formula & space group & system & functional & total platinum spin population [electrons] & total silicon spin population [electrons] & total tin spin population [electrons] \\
\hline
diamond cubic Si & Fd-3m & Pt on Si's site next to Sn on Si's site, charge +1, spin 1/2, about Cs symmetry & hybrid DFT (HSE06) & 0.18 & 0.81 & 0.01 \\